* CdCu2Sn in P-6m2: DFT (PBE) (remark: without LO-TO splitting) top zone-centre optical mode 226 cm^-1